Simulation summary

bare Si(100), with buckled dimers (p(2×2)), one impact of a neutral 25 eV Ar atom, incident along the normal, aimed at a point 0.1 Å from the highest Si atom, on a line that passes 0.10 Å from Si at the top and 1.82 Å from Si 1.4 Å below the top, slab at 0 K, depths below the host's highest atom, negative above it by r2SCAN molecular dynamics (remark: one trajectory, not a mean) → projectile d_NN (t = 57.2 fs) 3.02 angstrom, projectile d_NN (t = 98.5 fs) 3.34 angstrom, projectile d_NN (t = 182.1 fs) 3.20 angstrom, projectile d_NN (t = 260.1 fs) 3.10 angstrom, projectile d_NN (t = 323.1 fs) 3.51 angstrom, projectile d_NN (t = 383.1 fs) 4.20 angstrom